DFT results

Q: What does r2SCAN-D4//ωB97X-D3(BJ) (ωB97X-V for some structures) give for the gas-phase addition MoO2(acac)2 + SiH2Cl2 → MoO(SiH2ClO)(acac)2Cl (acac: acetylacetonate) (remark: not checked against measurements)?
A: The ΔH of reaction at 298 K is -11.0 kJ/mol.

Task: estimate the harmonic transition-state theory on RPBE//rev-vdW-DF2 result for MoOCl₄* → MoOCl₃* + Cl* on the Si-terminated tetragonal MoSi₂(112) surface with 6.5 CH₃/nm² preadsorbed (lateral cell area: 1.24 nm²) (remark: the layer has a lower arrangement that the search missed; the barrier may be too high, as the path starts above the reactants' lowest state; the surface itself rearranges; the layer rearranges into a higher form than its reference, and a lower one may exist; may include a further rebuilding of the surface; any barrier to entering the layer is left out; may be too fast, as any rise to the separated fragments isn't counted).
Answer: base-10 logarithm of the reaction probability per incident gas molecule at 300 °C, if not blocked by the layer -27.3

Task: estimate the r²SCAN result for Cl segregated at the Σ9 (221)[1-10] symmetric tilt grain boundary in bcc W (lowest-energy site, one solute atom per 0.90 nm²).
Answer: nearest W neighbour distance from the Cl solute 2.41 Å, q_Bader of the Cl solute -0.81 e and volume of the Voronoi polyhedron around the Cl solute 17.2 Å3

Q: What does r2SCAN on HSE06 geometries give for a Pt substitutional on Si (Pt_Si) in zinc-blende Si₀.₅Ge₀.₅ (F-43m) (an ordered alloy, charge +1, spin 1/2, about C3v symmetry, nucleus: Ge with 3 Si at 2.39 to 2.42 Å and 1 Pt at 2.43 Å, 2.43 Å from the atom with the most spin, mean of 3 alike) (remark: sensitive to the k-mesh)?
A: The spin density integrated over the atom's Voronoi cell is 0.036 electrons.

Q: What does GGA-PBEsol give for the band of the bend of OH bonded to two Zr (the highest in wavenumber of 4 such; one mode per cell) at the reacting site after the step O-H* + HfCl4 → O-HfCl3* + HCl on hydroxyl-covered monoclinic ZrO₂(001) with 7.5 bridged OH groups per nm² (A_cell = 1.1 nm²) (remark: not checked against measurements; the product may have lower forms)?
A: The integrated IR absorption intensity per cell, polarised along the surface normal is 0.2 km/mol.

Q: What does transition-state theory on r2SCAN+rVV10 give for the etch step (*O)SiCl3 + HCl(g) + H2O(g) → *OH + H2O(g) + SiCl4(g) (HCl breaking the last Si-O back bond, with H2O as the proton's relay; once the site has reacted with 1 HCl) on (0001) face of alpha-quartz SiO₂ bearing 9.7 geminal silanols per square nanometer (1.44 nm² slab model) (remark: this method missed its lab check on barriers; a higher saddle may lie on the way; a proton is already shared or passed in the adsorbed state)?
A: The log10(k/s⁻¹) for barrier crossing from the adsorbed state at 25 °C is -7.3, the log10(k/s⁻¹) for barrier crossing from the adsorbed state at 250 °C is 1.9 and the log10(k/s⁻¹) for barrier crossing from the adsorbed state at 600 °C is 6.9.

Task: estimate the DFT-LDA result for perovskite-phase BaTiO₃ with 1 scandium and 1 niobium co-substituted for titanium in every 8 formula units (lowest-energy configuration found, relaxed at zero stress, space group Cm, pseudocubic axes a ≤ b ≤ c, single domain, clamped, 0 K) (remark: the same calculation in r2SCAN+rVV10 missed its lab check; the cell is polar, so this may be a frozen ferroelectric's response).
Answer: static relative permittivity ε_r (lowest principal value) 37.3, median eigenvalue of the static permittivity tensor ε_s 89.4 and maximum principal static relative permittivity 104

Q: What does DD-PBE0 give for Zr_Hf at the (101) twin boundary in monoclinic HfO₂ (charge state q = 0, one solute per 0.82 nm² of boundary) (remark: not checked against measurements)?
A: The ΔW_sep per solute atom (Rice-Wang), solute at the most stable site of either fracture surface, negative for embrittlement is -0.06 eV.

Task: estimate the GGA-PBEsol result for the antipolar Pbca phase of Hf₀.₅Zr₀.₅O₂ with Y and Ta substituted on 6.25% and 6.25% of the cation sites, respectively (polar-phase (001) in-plane lattice, ε_∥ = -2%, this phase in its lowest-energy epitaxial orientation, single quasirandom Hf₁₄Zr₁₄Y₂Ta₂O₆₄ supercell) (remark: not checked against measurements).
Answer: computed electronic band gap (counting any defect levels) 3.65 eV

Q: What does r2SCAN+rVV10 give for a neutral O atom on P's site in clean InP(110) (1.47 nm² cell)?
A: The mean bond distance from O in the top atomic layer to neighbouring host atoms is 2.16 Å, the mean O–host bond distance with O in the 2nd atomic layer is 2.28 Å, the mean O–host bond distance with O in the 3rd atomic layer is 2.29 Å, the fourth-layer mean O–host bond length is 2.29 Å and the average O–host bond length for O in the sixth atomic layer is 2.29 Å.

Q: What does rev-vdW-DF2 give for atomic S on the ferromagnetic Ni(111) surface (2.1 S atoms/nm², most stable site) (remark: this method missed its lab check on pure metals)?
A: The sulfur chemisorption energy (gas reference: H₂S minus H₂, exothermic negative) is -2.12 eV.

Task: estimate the r²SCAN result for an O atom (bonded to 4 In; 3.12 Å from the defect) at interstitial H (charge +1; as a hydroxyl; nearest metals In at 2.4 Å, In at 2.4 Å, In at 2.5 Å, In at 2.7 Å and In at 3.5 Å) in In₂O₃ in the amorphous phase (remark: such values missed their lab check; a learned potential made the glass; the structure isn't a minimum in HSE06; the sign means little, as η is near 1).
Answer: NQCC C_Q for ¹⁷O 1.44 MHz and η (EFG) 0.90

Task: estimate the rev-vdW-DF2 result for the reaction CH3CH(CH3)OH* → CH3C(CH3)OH* + H* on Rh(111) precovered with 3.0 CH2CHCH2 per nm² (1.01 nm² cell) (remark: this method missed its lab check on clean surfaces' barriers).
Answer: activation barrier relative to the adsorbed reactant 1.07 eV and apparent activation barrier, referenced to the gas-phase reactant 0.40 eV

Q: What does PBEsol on r2SCAN geometries give for In_W in a-Ru₄₆W₂₈N₂₆ (averaged over sites) (remark: not checked against measurements; a learned potential made the glass; some hops end in hardly any well; only 2 sites gave a value; sites were chosen for an easy hop of the host's atom)?
A: The vacancy exchange barrier with a neighboring W vacancy is 1.75 eV.

Q: What does rev-vdW-DF2 give for solid Cu2(iPr-amd)2 (molecular crystal, space group C2/c, 4 formula units per primitive cell) (remark: this method missed its lab check on differences between like compounds; melting and decomposition are ignored; this method overstates metal-organics' vapor pressures, on average over tenfold; a very soft mode may overstate the entropy and pressure; this functional's sublimation energies depend on the pseudopotentials)?
A: The log10 of the vapor pressure in Pa at 150 °C is 0.5.

Task: estimate the HSE06 at r2SCAN's lattice result for a C substitutional on As (C_As) in B3 AlAs (q = -1, point group T_d).
Answer: C–Al separation averaged over 4 neighbours of the defect's carbon atom (64-site supercell, single-k-point sampling) 2.026 Å

Q: What does PBEsol on HSE06 geometries give for the In–Fe complex (In_Ga–Fe_Ga) in wurtzite GaN (+1 charge state, spin-2, near-Cs symmetry)?
A: The net unpaired spin on all iron atoms combined is 3.23 electrons, the net unpaired spin on all gallium atoms combined is 0.16 electrons, the net unpaired spin on all indium atoms combined is 0.01 electrons and the net unpaired spin on all nitrogen atoms combined is 0.60 electrons.

Task: estimate the optB88-vdW//rev-vdW-DF2 result for the decomposition of Si₂Cl₆* to SiCl₂SiCl₃* + Cl* over silicon-terminated TaSi₂(10-12) with preadsorbed iodine (5.2 atoms/nm²) (lateral cell area: 1.53 nm²) (remark: the same calculation in rev-vdW-DF2 missed its lab check on clean surfaces' barriers; the saddle has no imaginary mode on a rigid slab; it binds differently on the clean surface).
Answer: ΔΔE_TS (covered − clean, each vs. gas phase) 0.95 eV

Task: estimate the harmonic transition-state theory on RPBE//rev-vdW-DF2 result for the reaction Ru(dmbd)(CO)3* + O* → Ru(CH3C(CH)C(CH2)CH3)(CO)3* + OH* on Ru(10-15) precovered with 5.9 O per nm² (1.69 nm² cell, dmbd: 2,3-dimethylbutadiene) (remark: the layer rearranges into a higher form than its reference, and a lower one may exist; the search may have missed a lower arrangement of the layer; only an estimate, as no saddle converged; may be too fast, as any rise to the separated fragments isn't counted).
Answer: lg(k_f/s⁻¹) at 200 °C, site-normalised, unit coverages -8.2, lg(k_f/s⁻¹) at 300 °C, site-normalised, unit coverages -4.4 and lg(k_f/s⁻¹) at 400 °C, site-normalised, unit coverages -1.7

Task: estimate the DD-PBE0 on HSE06 geometries result for a vanadium substitutional on Si in β-Si₃N₄ (charge 0, spin 1/2, about Cs symmetry, nucleus: N with 2 Si at 1.72 Å and 1 V at 1.87 Å, 1.87 Å from the atom with the most spin).
Answer: a_iso(¹⁴N) -4.03 MHz, dipolar hyperfine coupling T of ¹⁴N (A∥ = A_iso + 2T) 1.82 MHz, e²Qq/h (¹⁴N) -1.67 MHz and spin density integrated over the atom's Voronoi cell 0.025 electrons

Task: estimate the rev-vdW-DF2//r2SCAN+rVV10 result for the etch step (*Ge)(*GeH)GeI2 + I2(g) → (*Ge)GeI3 + *GeHI (I2 breaking the Ge-Ge chain bond; once the site has reacted with 1 HI) on mono-H-terminated Ge(110), one H per top-layer Ge (A = 1.36 nm² per surface cell) (remark: not checked against measurements; other bonds change too).
Answer: reaction energy from the separated reactants to the product -1.54 eV

Task: estimate the r²SCAN result for a Ga atom (bonded to 4 O; 3.70 Å from the defect) at an O vacancy holding one H (charge -1; as H on metal; the missing O was bonded to 3 Ga; nearest metals Ga at 1.6 Å, Ga at 1.7 Å, Ga at 2.2 Å, Zn at 3.3 Å and Ga at 3.5 Å) in Ga-Zn-O in the amorphous phase (Ga:Zn at. ratio 2:1) (remark: such values missed their lab check; a learned potential made the glass; metals trap two of the electrons).
Answer: ⁷¹Ga QCC (C_Q) 19.9 MHz and η (EFG) 0.39

Task: estimate the r²SCAN result for a Bi substitutional on Mo (Bi_Mo) in MoN (Pnma) (remark: not checked against measurements; the perfect host can distort, which makes this less sure).
Answer: solution energy of Bi relative to bulk Bi and bulk Mo 6.32 eV

Q: What does GGA-PBEsol give for migration of the Sc_B–v_B pair in cubic BN (path: the lowest for long-range travel, charge -3) (remark: not checked against measurements)?
A: The lowest eigenvalue of the saddle-point elastic dipole tensor relative to the orientation-averaged ground state (positive for lattice expansion) is -22.9 eV, the second-largest eigenvalue of the migration dipole tensor P_sad − ⟨P_gs⟩, ground state averaged over its orientations, positive sign for dilation is 1.4 eV and the largest eigenvalue of ΔP_ij = P_ij(saddle) − ⟨P_ij(ground state)⟩ averaged over orientations (positive for lattice expansion) is 22.9 eV.

Q: What does detailed balance with unit sticking on RPBE//rev-vdW-DF2 give for C5H6 on the Al-terminated NiAl(100) surface (remark: the same calculation in rev-vdW-DF2 missed its lab check on binding energies)?
A: The base-10 logarithm of the desorption rate constant in s⁻¹ at 200 °C is 1.9, the base-10 logarithm of the desorption rate constant in s⁻¹ at 300 °C is 4.8 and the base-10 logarithm of the desorption rate constant in s⁻¹ at 400 °C is 6.8.

Task: estimate the HSE06 on r2SCAN geometries result for a Ga atom (neighbours O at 1.80, 1.89 and 1.89 Å; nearest metal In at 2.85 Å; 2.37 Å from the defect) with the most spin in its sphere at an O vacancy holding one H (charge 0; as H on metal; the missing O was bonded to 2 In, 1 Ga and 1 Zn; nearest metals In at 2.0 Å, Zn at 2.2 Å, Ga at 2.4 Å, In at 2.9 Å and Ga at 3.5 Å) in a-In–Ga–Zn–O with cation ratio In:Ga:Zn = 2:3:1 (remark: a learned potential made the glass; it may ionize in a larger cell; this form is never the stable one in HSE06).
Answer: spin-up minus spin-down s-electron count in the atomic PAW sphere 0.083 electrons, p component of the local spin magnetization in the PAW sphere 0.103 electrons and on-site d spin population (PAW sphere) 0.017 electrons

Task: estimate the harmonic transition-state theory on optB88-vdW//rev-vdW-DF2 result for the reaction RuCl2(CO)3* → RuCl2(CO)2* + CO* on Ru/Si-terminated CsCl-type RuSi(110) precovered with 6.2 CH3 per nm² (lateral cell area: 0.97 nm²) (remark: the same calculation in rev-vdW-DF2 missed its lab check on clean surfaces' barriers; the surface itself rearranges; the layer rearranges into a higher form than its reference, and a lower one may exist; an adsorbed state may be short-lived; may be too fast, as any rise to the separated fragments isn't counted).
Answer: log10(k_1/s⁻¹), forward step, T = 200 °C 6.5, log10(k_1/s⁻¹), forward step, T = 300 °C 7.6 and log10(k_1/s⁻¹), forward step, T = 400 °C 8.4

Task: estimate the HSE06 on r2SCAN geometries result for an O atom (bonded to 1 Ga and 2 Zn; 3.59 Å from the defect) at an O vacancy holding one H (charge -1; as H on metal; the missing O was bonded to 4 Zn; nearest metals Zn at 1.6 Å, Zn at 1.8 Å, Zn at 2.1 Å, Zn at 2.3 Å and Zn at 3.1 Å) in Ga-Zn-O in the amorphous phase (Ga:Zn at. ratio 1:5) (remark: such values missed their lab check; a learned potential made the glass; it may ionize in a larger cell; metals trap two of the electrons, and in HSE06 such forms are almost never as stable as charge +1).
Answer: NQCC C_Q for ¹⁷O 5.14 MHz

Q: What does PBEsol on HSE06 geometries give for the Si–Ca complex (Si_Al–Ca_Al) in alpha-Al₂O₃ (charge +1, spin 1/2, about C1 symmetry, nucleus: Al with 6 O at 1.85 to 1.99 Å, 1.87 Å from the atom with the most spin)?
A: The quadrupole coupling constant C_Q(²⁷Al) is -1.43 MHz and the spin density integrated over the atom's Voronoi cell is -0.003 electrons.

Task: estimate the optB88-vdW on rev-vdW-DF2 geometries result for an ordered monolayer of the carboxylic acid C11H5F17O2 (R-COOH → RCOO* + ½ H2, R = 1H,1H,2H,2H-perfluorodecyl) on clean Pt(111) (3 molecules/nm², 1 per cell) (remark: this kind of calculation missed its lab check; such changes were mostly too negative; noisy by about 0.05 eV).
Answer: work function difference (coated minus uncoated) -0.01 eV

Task: estimate the optB88-vdW on rev-vdW-DF2 geometries result for an ordered monolayer of the phosphonic acid C12H27O3P (R-PO(OH)2 → RPO3H* + H*, R = dodecyl, H* on a surface anion) on bare rutile GeO₂(110) (3.74 molecules/nm², 2 per cell) (remark: this kind of calculation missed its lab check; sensitive to the slab's thickness; such changes were mostly too negative).
Answer: WF shift vs. uncoated substrate (flat-band vacuum-level step) -2.05 eV

Task: estimate the r²SCAN result for the Fe–Au complex (Feᵢ–Au_Si) in diamond cubic Si (most favourable atomic arrangement for each defect charge) (remark: the spin is unsure).
Answer: lowest principal elastic dipole moment at charge +1 and E_F = E_v (positive sign: defect expands the lattice) -1.5 eV, middle of the three eigenvalues of the elastic dipole P, charge state q = +1, Fermi level pinned at the VBM, P > 0 for expansion 1.6 eV and maximum eigenvalue of the elastic dipole tensor P_ij for q = +1 and E_F = E_VBM (positive = expansive) 10.6 eV